{"formula": "one H atom on free-standing graphene with a divacancy", "xc": "r2SCAN+rVV10", "remark": "a trap on the path costs more to leave; only between two bound sites, not for getting free; leaving the opening costs more", "ΔZPE of the barrier for passing through the sheet, from the landing site [eV]": -0.05}